Simulation summary

| Crystal | Symmetry | Theory | Calculated energy gap within Hubbard-I (either gapless or with a 4f level as a gap edge) [eV] |
|---|---|---|---|
| Sm6MoTe2 | P-62m | PBEsol with Hubbard-I f levels | 0.0 |
| ordered SmMg1.5Cd0.5 | P-3m1 | PBEsol with Hubbard-I f levels | 0.0 |
| Eu2O2(SO4) | C2/c | PBEsol with Hubbard-I f levels | 3.3 |
| CaEuNH | R-3m | PBEsol with Hubbard-I f levels | 0.4 |
| CaEuAlO4 | I4mm | PBEsol with Hubbard-I f levels | 2.8 |
| RbYbI3 | Pnma | PBEsol with Hubbard-I f levels | 2.3 |